Calculated properties

- bulk tetragonal PbTiO3 (space group P4mm), at -3% biaxial strain in its (001) plane: LDA on r2SCAN+rVV10 geometries (remark: not checked against measurements) computed VBM–CBM gap 1.7 eV